Computed values

When Zn₅CuY (space group No. 123) is calculated with PET-OMat-S (machine-learned potential), the second-order elastic constant C44 is 43.77 GPa, the polycrystalline Poisson's ratio ν (Hill average) is 0.300, the polycrystalline P-wave velocity is 4.188 km s⁻¹, the transverse elastic wave velocity in the polycrystal is 2.239 km s⁻¹ and the θ_D from elastic constants is 285.3 K.
We ran mTASK on BiYNa₂Te₄ (space group No. 10) (remark: doubtful) and found that its effective mass of electrons is 0.30 mₑ.